First-principles data

| formula | symmetry | case | functional | remark | result |
|---|---|---|---|---|---|
| SrMg3SnN4 | Cm | - | WC | doubtful | hole effective mass mh* harmonically averaged over directions 1.120 m0 |
| orthorhombic NbCoPd | Imm2, no. 44 | - | DFT (r2SCAN) | - | cell volume per atom 14.4 Å^3/atom |
| hexagonal ordered Ba0.5Ca0.5O | P63/mmc, no. 194 | - | DFT (PBEsol) | - | cell volume per atom 16.5 Å^3/atom |
| orthorhombic VGa | Cmcm, no. 63 | -0.75% biaxial strain in the (001) plane | DFT (PBEsol) | - | mean density of states in a window of roughly ±0.2 eV centred on EF 0.539 states/eV per atom; average Fermi velocity 2.775 10⁵ m/s; E(ε) − E(0) 1.124 meV/atom; avg. in-plane stress (+ = tension) -1.900 GPa |